Relaxed structures from a DFT study of an O vacancy near the interface of amorphous Al2O3 on ZnO(11-20)

They can include metastable forms and reference structures, such as a clean host or a free molecule. Learned potentials proposed many of the starting structures, and made any amorphous part.

A reaction's end (Al50H2O138Zn64, charge +2), relaxed in r2SCAN:
254
Lattice="11.2082 0 0 0 10.4233 0 0 0 24.4161" pbc="T T T"
Zn 7.523 2.709 0.249
O 3.9 7.177 0.519
O 9.661 1.783 0.561
Zn 3.802 5.175 0.607
O 7.541 10.079 0.597
Zn 9.534 10.247 0.593
O 7.533 4.625 0.666
O 3.764 2.112 0.833
Zn 1.838 2.632 0.757
O 1.837 4.632 0.759
Zn 1.966 7.945 0.794
Zn 7.608 7.974 0.844
O 1.973 9.848 0.785
Zn 3.718 0.105 0.944
O 9.438 7.313 0.859
Zn 9.27 5.286 0.974
O 6.71 2.11 2.179
Zn 10.332 2.551 2.243
Zn 6.621 5.22 2.229
Zn 1.017 0.007 2.342
Zn 6.707 0.158 2.308
O 4.712 4.67 2.27
Zn 4.8 7.824 2.253
O 4.859 9.816 2.332
O 10.366 9.806 2.336
O 1.024 1.994 2.368
Zn 4.865 2.705 2.387
O 10.397 4.547 2.37
O 1.105 7.202 2.442
O 6.652 7.215 2.353
Zn 10.467 7.852 2.438
Zn 1.025 5.249 2.482
Zn 7.605 2.648 3.84
O 3.897 1.986 3.942
O 9.465 1.99 3.919
O 7.577 4.619 3.898
Zn 3.87 5.247 3.949
O 3.893 7.224 3.908
Zn 7.611 7.831 3.939
O 7.601 9.816 3.895
Zn 3.892 0.002 3.954
Zn 9.467 0.015 3.954
Zn 2.017 2.589 3.962
O 2.023 4.568 4.005
Zn 9.449 5.195 3.99
O 9.473 7.176 4
Zn 2.034 7.86 4.026
O 2.016 9.829 3.971
Zn 6.696 0.012 5.524
O 6.708 1.99 5.506
Zn 10.428 2.591 5.523
Zn 6.687 5.208 5.527
Zn 4.825 7.818 5.538
O 1.09 1.973 5.595
Zn 4.837 2.608 5.552
O 4.819 4.588 5.557
O 10.434 4.569 5.577
Zn 1.094 5.193 5.62
O 1.097 7.174 5.629
O 6.684 7.185 5.556
Zn 10.439 7.806 5.581
O 4.835 9.792 5.56
O 10.421 9.784 5.566
Zn 1.078 10.421 5.583
Zn 7.656 2.593 7.114
O 7.638 4.572 7.147
Zn 7.64 7.813 7.115
O 9.516 1.948 7.167
O 3.922 1.963 7.179
Zn 2.049 2.576 7.197
O 2.067 4.553 7.217
Zn 3.925 5.192 7.191
Zn 9.508 5.186 7.188
O 3.926 7.169 7.186
O 9.503 7.169 7.215
Zn 2.063 7.796 7.216
O 2.034 9.771 7.19
O 7.632 9.785 7.15
Zn 3.899 10.407 7.166
Zn 9.503 10.396 7.191
Zn 6.702 0.021 8.751
O 6.753 1.992 8.784
Zn 10.479 2.532 8.76
Zn 4.87 2.581 8.774
O 10.504 4.513 8.765
Zn 1.159 5.141 8.837
Zn 6.717 5.177 8.757
O 6.717 7.16 8.782
Zn 4.845 7.8 8.797
Zn 10.539 7.785 8.751
O 4.855 9.769 8.779
O 10.442 9.754 8.824
Zn 1.105 10.397 8.796
O 1.147 1.95 8.855
O 4.848 4.566 8.854
O 1.158 7.123 8.861
Zn 7.899 7.889 10.071
O 7.727 4.595 10.341
O 7.688 9.761 10.332
O 3.969 1.93 10.393
O 9.573 1.925 10.426
Zn 7.702 2.593 10.382
Zn 9.666 5.058 10.402
Zn 3.875 5.159 10.431
O 3.931 7.123 10.431
O 9.604 7.077 10.389
O 2.023 9.727 10.389
Zn 3.883 10.363 10.373
Zn 2.098 2.535 10.477
O 2.027 4.534 10.51
Zn 2.063 7.771 10.463
Zn 9.572 10.369 10.488
O 6.75 1.812 11.998
Zn 10.638 2.392 12.007
Zn 7.472 5.581 11.989
O 4.882 9.681 11.951
Zn 6.763 10.178 12.049
Zn 4.842 2.395 12.077
O 10.497 4.373 12.091
H 6.379 6.855 12.062
Zn 4.818 7.707 12.075
Zn 10.436 7.675 12.059
O 10.476 9.666 12.13
Zn 1.17 10.285 12.107
O 1.301 1.824 12.158
Zn 1.136 5.103 12.201
O 1.159 7.16 12.235
O 4.655 4.456 12.265
H 5.593 4.67 12.358
O 7.954 4.107 13.132
O 8.965 6.419 13.052
O 8.012 9.217 13.169
O 2.596 9.431 13.187
O 9.266 1.525 13.395
O 3.701 1.599 13.402
Al 7.697 2.421 13.389
O 2.337 4.22 13.512
O 3.69 6.83 13.451
Al 2.212 7.796 13.573
Al 4.095 10.307 13.565
Al 9.636 4.78 13.682
Al 2.152 2.378 13.828
Al 9.584 10.008 13.808
Al 3.802 5.121 13.961
Al 8.294 7.728 14.029
O 0.502 2.859 14.369
O 0.078 5.577 14.387
O 9.932 8.252 14.51
O 5.506 9.974 14.477
O 11.086 0.249 14.58
O 6.755 1.981 14.794
Al 10.337 1.917 14.853
O 4.897 4.268 15.019
O 9.479 3.686 15.124
O 1.323 8.116 15.114
Al 1.248 4.337 15.243
Al 11.077 7.118 15.2
Al 6.79 0.246 15.376
O 7.588 7.194 15.518
O 8.568 10.367 15.478
O 2.466 0.343 15.626
O 2.8 5.539 15.693
Al 0.998 9.87 15.687
O 2.486 2.951 15.752
Al 6.097 3.184 15.935
O 4.989 7.696 16.33
O 6.928 4.768 16.424
Al 3.67 4.072 16.522
O 10.159 1.784 16.624
Al 6.212 6.391 16.582
O 10.308 6.646 16.702
Al 3.179 1.432 16.828
Al 10.05 3.539 16.794
O 4.661 2.569 16.902
O 0.408 4.379 16.884
Al 8.714 7.333 16.899
Al 3.485 6.776 16.988
Al 9.459 0.123 17.069
O 6.372 10.37 17.062
O 11.128 9.708 17.165
O 7.248 2.537 17.322
O 4.684 5.459 17.495
Al 5.051 9.108 17.617
O 1.795 6.8 17.744
O 3.927 0.018 17.827
O 8.849 8.819 17.823
Al 7.496 4.157 17.957
Al 0.268 5.903 18.016
O 7.336 6.818 17.996
O 9.246 4.376 18.161
Al 6.997 1.111 18.284
O 2.116 1.522 18.375
O 2.933 4 18.403
O 3.927 7.886 18.453
O 8.686 0.713 18.628
Al 11.075 9.009 18.83
Al 1.414 3.024 19.021
Al 4.538 4.497 19.021
Al 7.606 8.291 19.013
O 10.701 7.257 19.145
Al 2.82 0.107 19.179
O 6.278 4.101 19.245
Al 2.395 7.671 19.176
O 6.129 9.206 19.202
O 1.616 9.227 19.279
O 10.924 2.411 19.394
O 0.553 4.746 19.44
Al 10.027 3.947 19.788
O 6.288 1.466 19.971
Al 9.705 1.26 20.069
O 10.397 9.941 20.177
O 8.65 2.797 20.257
O 2.139 6.688 20.525
Al 5.672 10.294 20.536
Al 6.982 3.099 20.596
O 8.163 7.778 20.57
O 4.077 4.795 20.692
Al 2.188 4.882 20.742
Al 9.794 6.975 20.68
O 3.875 10.312 20.665
O 1.915 3.069 20.779
O 9.518 5.234 20.927
O 6.817 4.409 21.795
O 11.011 7.671 21.791
O 10.104 1.179 21.938
O 6.625 9.661 21.875
O 1.359 0.204 22
Al 10.86 9.94 21.952
Al 1.664 2.011 22.147
Al 5.209 5.109 22.052
O 5.412 6.867 22.134
Al 1.556 7.146 22.192
Al 7.072 7.794 22.168
O 1.749 5.307 22.399
Al 3.098 10.137 22.362
Al 8.635 4.958 22.542
O 2.891 8.302 22.56
O 3.289 1.595 22.71
O 8.456 6.795 22.804
O 8.738 3.283 23.039
Al 10.098 2.282 23.333
O 0.658 2.793 23.422
O 4.548 4.197 23.443
Al 4.543 7.942 23.424
O 10.138 9.255 23.447
O 6.106 1.599 23.612
O 10.253 5.317 23.625
Al 10.185 7.401 23.585
O 4.492 9.83 23.579
Al 6.334 10.183 23.63
Al 4.535 2.421 23.661
Al 0.788 5.114 23.821
O 6.352 8.249 23.836
O 0.824 7.014 23.95

A reaction's end (Al50H2O138Zn64, charge +2), relaxed in r2SCAN:
254
Lattice="11.2082 0 0 0 10.4233 0 0 0 24.4161" pbc="T T T"
Zn 7.511 2.707 0.245
O 3.895 7.172 0.516
O 9.676 1.776 0.561
Zn 3.799 5.17 0.601
O 7.543 10.074 0.586
Zn 9.538 10.241 0.586
O 7.53 4.623 0.663
O 3.764 2.107 0.832
Zn 1.841 2.627 0.762
O 1.836 4.623 0.758
Zn 1.959 7.937 0.784
Zn 7.612 7.969 0.836
O 1.969 9.841 0.781
Zn 3.714 0.098 0.937
O 9.442 7.305 0.858
Zn 9.27 5.278 0.975
O 6.712 2.111 2.173
Zn 10.334 2.552 2.243
Zn 6.62 5.223 2.224
Zn 4.799 7.825 2.244
Zn 1.016 0.006 2.339
Zn 6.709 0.158 2.296
O 4.71 4.672 2.267
O 6.652 7.217 2.347
O 4.86 9.818 2.326
O 10.366 9.804 2.333
O 1.026 1.993 2.372
Zn 4.867 2.707 2.382
O 10.394 4.547 2.379
O 1.103 7.203 2.437
Zn 10.466 7.85 2.438
Zn 1.023 5.25 2.477
Zn 7.608 2.657 3.833
Zn 3.894 0.012 3.945
Zn 9.47 0.022 3.95
O 3.899 1.996 3.94
O 9.468 1.998 3.923
O 7.574 4.627 3.896
Zn 3.866 5.254 3.943
O 3.892 7.231 3.9
Zn 7.613 7.839 3.929
O 7.605 9.823 3.884
Zn 2.019 2.599 3.962
O 2.018 4.577 4.008
Zn 9.447 5.201 3.999
O 9.474 7.183 4.007
Zn 2.033 7.868 4.017
O 2.019 9.837 3.969
Zn 6.702 0.031 5.51
O 6.71 2.007 5.502
Zn 4.838 2.627 5.548
Zn 10.43 2.606 5.527
Zn 6.682 5.217 5.526
O 6.684 7.195 5.545
Zn 4.828 7.833 5.522
Zn 1.083 0.012 5.579
O 1.092 1.988 5.597
O 4.81 4.606 5.559
O 10.428 4.585 5.594
Zn 1.089 5.208 5.622
O 1.095 7.19 5.623
Zn 10.437 7.819 5.588
O 4.841 9.808 5.552
O 10.426 9.797 5.562
Zn 7.665 2.614 7.107
O 7.641 4.592 7.143
Zn 7.642 7.829 7.092
O 7.646 9.8 7.128
Zn 3.907 0.008 7.153
O 3.922 1.986 7.178
O 9.528 1.972 7.181
Zn 2.049 2.6 7.197
O 2.046 4.575 7.229
Zn 3.905 5.219 7.191
Zn 9.514 5.2 7.216
O 3.933 7.198 7.176
O 9.505 7.188 7.235
Zn 2.071 7.821 7.198
O 2.042 9.796 7.189
Zn 9.517 10.42 7.187
Zn 6.713 0.042 8.722
Zn 1.121 0.008 8.797
O 6.757 2.006 8.769
Zn 4.887 2.632 8.754
Zn 10.479 2.59 8.774
O 4.84 4.608 8.835
O 10.464 4.567 8.836
Zn 6.714 5.19 8.753
O 1.169 7.136 8.836
O 6.735 7.182 8.778
Zn 4.862 7.834 8.774
Zn 10.561 7.797 8.756
O 4.862 9.803 8.775
O 10.468 9.767 8.809
O 1.148 1.984 8.863
Zn 1.14 5.149 8.866
Zn 8.009 7.905 9.983
Zn 3.895 0.06 10.336
O 7.729 9.763 10.276
O 3.992 2.028 10.398
O 9.585 1.951 10.436
Zn 7.709 2.587 10.38
O 7.644 4.588 10.365
O 3.945 7.146 10.408
Zn 2.055 7.776 10.422
O 2.064 9.742 10.381
Zn 2.112 2.6 10.469
O 2.064 4.589 10.52
Zn 9.543 5.103 10.485
Zn 3.956 5.153 10.494
O 9.669 7.113 10.456
Zn 9.599 10.408 10.46
H 6.228 7.105 11.281
H 6.654 7.34 11.865
O 4.873 9.815 11.938
O 6.74 1.713 11.961
Zn 10.658 2.43 12.001
Zn 6.778 10.127 11.97
O 1.33 1.836 12.137
Zn 4.898 2.525 12.073
O 10.495 4.412 12.091
Zn 10.53 7.764 12.059
Zn 4.4 7.981 12.073
O 10.521 9.73 12.087
Zn 1.228 10.299 12.102
O 4.982 4.604 12.194
Zn 6.941 4.992 12.163
Zn 1.131 5.114 12.218
O 1.211 7.174 12.236
O 8.081 3.782 13.037
O 8.469 6.188 13.098
O 7.993 9.166 13.132
O 2.667 9.37 13.178
O 9.305 1.395 13.413
O 3.743 1.648 13.386
Al 7.707 2.179 13.377
O 2.438 4.229 13.441
O 3.718 6.809 13.459
Al 9.517 4.721 13.639
Al 2.218 7.751 13.63
Al 4.1 10.364 13.613
Al 4.003 5.048 13.71
Al 2.19 2.426 13.785
Al 9.606 9.956 13.765
Al 8.24 7.651 13.992
O 9.978 8.088 14.199
O 0.53 2.859 14.327
O 0.089 5.55 14.344
O 5.485 9.899 14.501
O 11.107 0.18 14.591
O 6.765 1.869 14.81
Al 10.386 1.885 14.827
O 4.911 4.238 14.969
O 9.494 3.662 15.114
Al 11.07 7.074 15.148
O 1.304 8.099 15.127
Al 1.269 4.354 15.249
Al 6.8 0.13 15.387
O 8.587 10.216 15.473
O 2.514 0.3 15.608
O 7.597 7.272 15.566
O 2.491 2.933 15.719
O 2.748 5.521 15.749
Al 1.026 9.848 15.712
Al 6.116 3.145 15.904
O 4.977 7.681 16.342
Al 3.685 4.077 16.448
O 6.93 4.766 16.383
O 10.157 1.747 16.59
Al 6.209 6.391 16.583
O 10.303 6.672 16.662
Al 3.192 1.426 16.814
Al 10.042 3.509 16.779
O 4.665 2.566 16.87
O 0.39 4.368 16.874
Al 8.71 7.32 16.941
Al 3.461 6.741 16.992
Al 9.467 0.09 17.059
O 6.386 10.336 17.08
O 11.131 9.681 17.168
O 7.255 2.537 17.303
O 4.69 5.435 17.474
Al 5.039 9.082 17.631
O 3.933 0.011 17.833
O 1.77 6.808 17.757
Al 7.487 4.167 17.931
O 8.862 8.794 17.88
Al 0.262 5.889 18.004
O 7.333 6.779 18.018
O 9.24 4.365 18.144
Al 7.008 1.111 18.27
O 2.106 1.506 18.347
O 2.926 3.981 18.4
O 3.914 7.863 18.458
O 8.696 0.711 18.605
Al 11.052 8.982 18.834
Al 1.413 3.013 19.004
Al 4.53 4.472 18.998
Al 7.59 8.262 19.038
O 10.678 7.226 19.139
Al 2.809 0.099 19.173
O 6.275 4.085 19.225
Al 2.383 7.665 19.183
O 6.11 9.166 19.215
O 1.6 9.221 19.285
O 10.919 2.397 19.369
O 0.545 4.732 19.43
Al 10.023 3.933 19.774
O 6.291 1.449 19.954
Al 9.706 1.249 20.058
O 8.649 2.78 20.248
O 10.386 9.926 20.182
O 2.134 6.673 20.526
Al 5.665 10.282 20.529
Al 6.98 3.089 20.579
O 8.156 7.754 20.587
O 4.078 4.779 20.676
Al 2.188 4.865 20.73
Al 9.787 6.948 20.684
O 3.867 10.308 20.661
O 1.907 3.05 20.767
O 9.509 5.209 20.926
O 6.812 4.394 21.782
O 11.005 7.642 21.79
O 10.112 1.181 21.933
O 6.619 9.652 21.871
O 1.354 0.197 22.001
Al 5.203 5.095 22.04
Al 10.857 9.939 21.952
Al 1.657 2.004 22.144
O 5.408 6.853 22.134
Al 1.553 7.124 22.192
Al 7.067 7.778 22.175
O 1.752 5.284 22.392
Al 3.092 10.128 22.358
Al 8.627 4.941 22.544
O 2.884 8.291 22.556
O 3.282 1.588 22.71
O 8.449 6.774 22.815
O 8.723 3.265 23.041
Al 10.096 2.28 23.332
O 0.656 2.803 23.418
O 4.545 4.189 23.437
Al 4.537 7.933 23.419
O 10.139 9.242 23.441
O 6.099 1.59 23.61
O 10.249 5.295 23.625
Al 10.187 7.384 23.582
O 4.487 9.821 23.572
Al 6.33 10.176 23.623
Al 4.53 2.414 23.657
Al 0.785 5.079 23.81
O 6.346 8.242 23.835
O 0.823 6.991 23.946

A reaction's end (Al50H2O138Zn64, charge +2), relaxed in r2SCAN:
254
Lattice="11.2082 0 0 0 10.4233 0 0 0 24.4161" pbc="T T T"
Zn 7.545 2.741 0.269
O 3.934 7.205 0.523
O 9.679 1.793 0.568
Zn 3.837 5.211 0.626
O 7.583 10.095 0.619
Zn 9.572 10.254 0.591
O 1.88 4.662 0.71
O 7.572 4.66 0.668
O 2.008 9.869 0.746
Zn 1.885 2.68 0.799
O 9.492 7.316 0.839
Zn 1.986 7.956 0.751
Zn 7.66 7.974 0.842
O 3.801 2.137 0.879
Zn 9.329 5.292 0.944
Zn 3.745 0.132 0.99
O 6.741 2.121 2.185
Zn 6.658 5.234 2.236
Zn 1.052 0.005 2.323
Zn 6.743 0.168 2.328
Zn 10.357 2.553 2.251
O 4.748 4.686 2.279
O 6.688 7.228 2.347
Zn 4.836 7.835 2.258
O 10.402 9.807 2.332
O 1.048 1.992 2.368
Zn 4.904 2.724 2.426
O 10.429 4.548 2.358
Zn 1.054 5.263 2.44
O 1.139 7.215 2.408
Zn 10.498 7.852 2.431
O 4.894 9.827 2.353
O 9.489 1.981 3.92
Zn 7.633 2.644 3.853
O 7.601 4.613 3.9
Zn 3.882 5.247 3.949
O 3.914 7.222 3.896
Zn 7.639 7.822 3.944
O 7.634 9.807 3.901
Zn 3.914 0 3.975
Zn 9.499 0.006 3.954
O 3.913 1.982 3.953
Zn 2.034 2.587 3.97
O 2.033 4.567 3.977
Zn 9.476 5.184 3.984
O 9.5 7.165 3.982
Zn 2.055 7.854 4.008
O 2.039 9.825 3.959
O 6.719 1.967 5.5
Zn 10.441 2.571 5.535
O 4.825 4.568 5.548
Zn 6.696 5.186 5.527
O 6.699 7.163 5.546
Zn 4.843 7.799 5.532
Zn 6.717 10.413 5.526
O 1.103 1.952 5.588
Zn 4.85 2.59 5.57
O 10.441 4.548 5.58
Zn 1.098 5.176 5.599
O 1.111 7.157 5.601
Zn 10.452 7.785 5.576
O 4.854 9.774 5.574
O 10.443 9.763 5.565
Zn 1.099 10.399 5.579
Zn 7.666 2.552 7.114
O 7.646 4.528 7.135
Zn 7.653 7.768 7.118
O 7.655 9.742 7.139
O 3.919 1.926 7.18
O 9.528 1.915 7.173
Zn 2.049 2.55 7.199
O 2.039 4.526 7.209
Zn 9.516 5.145 7.205
Zn 3.9 5.161 7.173
O 3.922 7.138 7.157
O 9.514 7.129 7.195
Zn 2.06 7.764 7.203
O 2.044 9.741 7.192
Zn 3.909 10.373 7.181
Zn 9.524 10.363 7.196
Zn 6.697 5.11 8.734
Zn 10.531 7.739 8.745
Zn 6.711 10.37 8.733
O 6.748 1.915 8.764
Zn 4.872 2.529 8.778
Zn 10.474 2.505 8.779
O 4.829 4.508 8.803
O 10.452 4.481 8.822
Zn 1.114 5.101 8.837
O 1.155 7.085 8.839
O 6.704 7.096 8.759
Zn 4.839 7.753 8.768
O 4.855 9.726 8.803
O 10.464 9.71 8.823
Zn 1.122 10.357 8.807
O 1.143 1.911 8.85
Zn 7.852 7.752 10.114
O 7.639 4.501 10.347
O 7.707 9.655 10.301
O 9.567 1.836 10.427
O 3.975 1.878 10.406
Zn 7.706 2.514 10.353
Zn 3.902 5.099 10.414
O 9.6 7.034 10.359
O 3.928 7.086 10.393
Zn 2.062 7.713 10.441
O 2.029 9.678 10.414
Zn 3.891 10.318 10.405
Zn 2.109 2.506 10.453
O 2.025 4.499 10.486
Zn 9.533 5.034 10.462
Zn 9.586 10.279 10.489
O 6.765 1.734 11.985
Zn 10.628 2.34 11.988
Zn 6.815 5.126 12.017
H 6.426 6.873 12.044
Zn 4.88 7.635 12.007
O 4.91 9.641 12.011
Zn 6.797 10.135 11.954
O 1.3 1.757 12.13
Zn 4.871 2.438 12.058
O 10.471 4.304 12.083
O 4.894 4.46 12.078
Zn 10.4 7.583 12.053
Zn 1.148 10.206 12.123
Zn 1.106 5.057 12.171
O 1.138 7.119 12.209
O 10.446 9.59 12.171
O 8.972 6.38 13.025
O 7.907 4.026 13.163
O 7.932 9.234 13.246
O 2.584 9.382 13.247
O 3.674 6.742 13.335
O 3.727 1.546 13.414
O 9.268 1.47 13.425
Al 7.686 2.33 13.394
O 2.42 4.159 13.39
Al 3.983 4.992 13.549
Al 2.199 7.714 13.548
Al 9.564 4.755 13.629
Al 4.097 10.243 13.569
Al 2.159 2.374 13.715
Al 9.563 9.968 13.855
Al 8.257 7.661 13.956
O 0.536 2.833 14.341
O 0.075 5.545 14.357
O 11.091 0.208 14.619
O 9.854 8.228 14.571
O 5.343 9.736 14.699
O 6.651 1.847 14.756
Al 10.366 1.9 14.852
O 4.898 4.226 14.86
O 9.492 3.656 15.1
O 1.299 8.059 15.109
Al 1.223 4.329 15.238
Al 11.028 7.073 15.182
H 5.015 8.172 15.276
Al 6.754 0.129 15.377
O 7.507 7.169 15.453
O 8.53 10.352 15.521
O 2.485 2.94 15.746
O 2.659 5.497 15.675
Al 0.997 9.821 15.736
O 4.841 7.358 15.831
O 2.479 0.252 15.863
Al 6.075 3.115 15.892
Al 3.721 4.14 16.239
O 6.875 4.702 16.369
Al 6.171 6.311 16.483
O 10.152 1.773 16.626
O 10.232 6.632 16.694
Al 10.046 3.535 16.779
Al 3.334 6.747 16.802
Al 8.645 7.382 16.825
Al 3.088 1.543 16.909
O 0.386 4.387 16.873
O 4.606 2.74 16.967
Al 9.446 0.114 17.096
O 6.337 10.366 17.102
O 11.101 9.688 17.205
O 7.208 2.48 17.268
O 4.586 5.48 17.41
O 1.753 6.864 17.718
O 8.736 8.838 17.785
Al 7.465 4.1 17.896
O 7.193 6.874 17.907
Al 5.007 9.414 17.853
Al 0.222 5.944 18.009
O 3.981 0.331 18.087
O 9.18 4.348 18.117
O 3.924 8.024 18.073
Al 7.007 1.128 18.331
O 2.031 1.663 18.43
O 8.679 0.716 18.662
O 2.795 4.221 18.79
Al 11.148 9.048 18.879
Al 4.532 4.498 18.971
Al 7.538 8.286 18.991
Al 1.304 3.135 19.111
O 10.69 7.327 19.13
Al 2.485 7.744 19.072
O 6.28 4.118 19.19
Al 2.759 0.311 19.34
O 1.7 9.295 19.284
O 6.081 9.252 19.308
O 10.864 2.445 19.426
O 0.389 4.798 19.405
Al 9.955 3.989 19.769
O 6.279 1.518 19.995
Al 9.69 1.29 20.11
O 10.439 9.988 20.194
O 8.611 2.816 20.267
O 2.309 6.741 20.435
O 8.14 7.803 20.539
Al 6.959 3.17 20.593
Al 2.391 4.886 20.64
Al 5.672 10.385 20.643
O 4.243 4.788 20.716
Al 9.79 7.013 20.667
O 1.858 3.102 20.843
O 3.876 10.398 20.765
O 9.456 5.281 20.897
O 11.058 7.684 21.746
O 6.868 4.469 21.798
O 6.672 9.719 21.918
O 1.373 0.258 22.016
O 10.101 1.204 21.97
Al 10.885 9.978 21.97
Al 5.275 5.153 22.099
O 5.445 6.916 22.143
Al 1.624 7.157 22.115
Al 1.663 2.066 22.207
Al 7.103 7.839 22.179
O 1.826 5.341 22.296
Al 8.653 4.998 22.531
Al 3.097 10.179 22.451
O 2.923 8.339 22.56
O 3.278 1.645 22.79
O 8.498 6.848 22.787
O 8.755 3.329 23.058
Al 10.103 2.323 23.353
Al 4.574 7.978 23.437
O 10.194 9.258 23.449
O 0.651 2.883 23.451
O 4.608 4.229 23.479
O 6.127 1.625 23.634
O 10.299 5.352 23.574
Al 10.253 7.399 23.564
O 4.522 9.862 23.614
Al 4.563 2.457 23.707
Al 0.848 5.089 23.721
Al 6.367 10.211 23.674
O 0.887 7.009 23.89
O 6.384 8.278 23.853
